LAK on r2SCAN geometries run on non-crystalline InGaZnO4, Zn atom (bonded to 4 O; 3.68 Å from the defect) at an O vacancy (charge 0; the missing O was bonded to 2 Ga and 1 Zn; nearest metals Ga at 1.4 Å, Ga at 1.5 Å, Zn at 2.8 Å, In at 2.9 Å and In at 3.4 Å) (remark: such values missed their lab check; a learned potential made the glass; includes a lasting rearrangement of the glass) finished: ⁶⁷Zn NQCC (C_Q) = 25.0 MHz
rev-vdW-DF2 run on OH/H-terminated Ge(100)-(2×1) (one of each per dimer, all OH on the same side of the dimer row), band of the O-H stretch of OH bonded to Ge (the higher in wavenumber of 2 such; one mode per cell) at the reacting site after the step O-H* + HfCl4 → O-HfCl3* + HCl, simulation cell of 1.3 nm² (remark: the product may have lower forms) finished: harm. freq. = 3639 cm^-1
a collision-limit estimate on CCSD(T)//PBE0-D3(BJ) run on gas-phase reaction GeI → Ge + I (remark: not checked against measurements; spin-orbit coupling is treated only roughly) finished: upper limit of log10 k∞ (k∞ in s⁻¹) at 200 °C = -15.1, upper limit of log10 k∞ (k∞ in s⁻¹) at 300 °C = -10.0, upper limit of log10 k∞ (k∞ in s⁻¹) at 400 °C = -6.4
rev-vdW-DF2 run on Si3H8* + Cl* -> SiH3SiH2SiH2* + HCl* on Co/Si-terminated CoSi (100) (remark: not checked against measurements; an adsorbate has partly split) finished: surface reaction energy ΔE, each adsorbate in its own cell = 0.61 eV
r2SCAN+rVV10 run on ZrF4 adsorbed on the clean Cu(111) surface, intact molecule, surface coverage 1.14 nm^-2 finished: shortest bond from adsorbate Zr to surface Cu = 3.24 angstrom, largest Δd(Zr-F) on adsorption = 0.029 angstrom
transition-state theory on HSE06-D3(BJ)//r2SCAN+rVV10 run on beta-Si3N4 (0001) surface, 6.0 NH2/nm² + 6.0 NH/nm², reaction N-InMe2* + NH3 → N-InMe(NH2)* + CH4 (co-reactant's ligand exchange; following N-H* + InMe3 → N-InMe2* + CH4; the grafted In is bonded to one N and two NH2 of the surface), surface supercell of 1.50 nm² (remark: r2SCAN+rVV10 missed its lab check on barriers) finished: log10(rate/s⁻¹) per free site from the gas at 1 Torr, 100 °C = -9.9, log10(rate/s⁻¹) per free site from the gas at 1 Torr, 200 °C = -7.3, log10(rate/s⁻¹) per free site from the gas at 1 Torr, 300 °C = -5.6, log10(rate/s⁻¹) per free site from the gas at 1 Torr, 400 °C = -4.3, lg(k/s⁻¹), adsorbed state → TS, at 100 °C = -4.6, lg(k/s⁻¹), adsorbed state → TS, at 200 °C = -1.1
B2GP-PLYP-D3(BJ)//ωB97X-D3(BJ) run on gas-phase ion-pair formation e⁻ + NEtMe2 → NMe2⁻ + C2H5⁺ + e⁻, parent molecule: ethyldimethylamine (remark: not checked against measurements) finished: thermochemical threshold Eth(0 K) = 10.81 eV
DFT-r2SCAN run on amorphous mixed oxide of indium, gallium and zinc in the atomic proportions 1:1:2, Zn atom (bonded to 4 O; 3.53 Å from the defect) at interstitial H (charge -1; as H on metal; nearest metals Zn at 1.7 Å, In at 1.9 Å, Ga at 2.9 Å, Zn at 3.4 Å and Zn at 3.5 Å) (remark: not checked against measurements; a learned potential made the glass; usually not the lowest form at this charge; without the cell's charged background, about 0.2 eV higher per unit of positive charge; with the core hole its sign may differ) finished: Zn 1s BE shift (initial state only) vs. mean Zn BE of the defect-free film = -0.02 eV, initial-state Zn 1s core-level shift (CLS) from the same atom's binding energy in the pristine structure = 0.31 eV
LAK on r2SCAN geometries run on amorphous mixed oxide of indium, gallium and zinc in the atomic proportions 4:1:1, O atom (bonded to 3 In and 1 Zn; 3.13 Å from the defect) at interstitial H (charge -1; as a hydroxyl; nearest metals In at 2.3 Å, Zn at 2.4 Å, In at 2.6 Å, In at 2.7 Å and In at 3.4 Å) (remark: such values missed their lab check; a learned potential made the glass; it may ionize in a larger cell; metals trap two of the electrons, and in HSE06 such forms are almost never as stable as charge +1; includes a lasting rearrangement of the glass) finished: ¹⁷O NMR quadrupolar coupling parameter C_Q = 3.23 MHz
PBE0-D3(BJ)//ωB97X-D3(BJ) run on Pt(CO)2⁻ formation from gaseous Pt(CO)3 by electron-induced dipolar dissociation with loss of CO⁺ (remark: not checked against measurements) finished: thermochemical threshold Eth(0 K) = 14.02 eV
r2SCAN-D4//ωB97X-D3(BJ) run on dissociation of RhOF2 into RhOF and F in the gas phase (remark: not checked against measurements) finished: bond strength (BDE, 0 K) = 3.88 eV
r2SCAN ΔSCF on r2SCAN+rVV10 geometries run on HfO2(-111) (monoclinic, hydroxylated, 2.3 terminal OH nm⁻² + 2.3 bridging OH nm⁻²), surface Hf atom (bonded to 7 O, and to Cl of the adsorbate; 1.8 Å below the adsorbate-free surface's top heavy atom) beside intact adsorbed ZrCl4, θ = 0.76 nm⁻² (remark: its lab check passed, but had no case like this; at best metastable, as a reacted form is lower; a bond of the surface opens; less sure for a transition metal in a compound) finished: Hf 4f7/2 core-level shift with respect to the substrate line = 0.13 eV, initial-state Hf 4f7/2 chemical shift referenced to the substrate signal = 0.04 eV, final-state contribution to the Hf 4f7/2 core-level shift relative to the substrate peak = 0.09 eV
PBE0-D3(BJ)//ωB97X-D3(BJ) run on dissociation of MnH2 into MnH and H in the gas phase (remark: not checked against measurements; a ground state's spin is unsure) finished: bond strength (BDE, 0 K) = 2.87 eV
harmonic transition-state theory on r2SCAN+rVV10//rev-vdW-DF2 run on Ti(NH)Cl* + H* -> Ti(NH)* + HCl* on N/Ti-terminated TiN (100) (remark: the same calculation in rev-vdW-DF2 missed its lab check on barriers; the saddle is only one stage's, and another may be higher; freeing the products takes more than this barrier; a lower minimum lies just before the saddle; DFT didn't follow the whole path; a reactant or product has no intact minimum) finished: log10 k_fwd (s⁻¹ per site, unit coverages) at 200 °C = -12.8, log10 k_fwd (s⁻¹ per site, unit coverages) at 300 °C = -8.1, log10 k_fwd (s⁻¹ per site, unit coverages) at 400 °C = -4.8
DFT-r2SCAN run on amorphous mixed oxide of indium, gallium and zinc in the atomic proportions 4:2:3, In atom (bonded to 5 O; 3.97 Å from the defect) at interstitial H (charge -1; as a hydroxyl; nearest metals Zn at 2.6 Å, In at 2.6 Å, In at 2.7 Å, Ga at 2.8 Å and Ga at 3.1 Å) (remark: not checked against measurements; a learned potential made the glass; it may ionize in a larger cell; metals trap two of the electrons, and in HSE06 such forms are almost never as stable as charge +1; without the cell's charged background, about 0.2 eV higher per unit of positive charge; with the core hole its sign may differ) finished: In 1s BE shift (initial state only) vs. mean In BE of the defect-free film = -0.35 eV, initial-state In 1s core-level shift (CLS) from the same atom's binding energy in the pristine structure = -0.01 eV
optB88-vdW//rev-vdW-DF2 run on reaction RuO(tmm)* → Ru(tmm)* + O* on Ru(10-11), tmm: trimethylenemethane (remark: this method puts whole depositions too far uphill) finished: surface reaction energy ΔE, each adsorbate in its own cell = -0.12 eV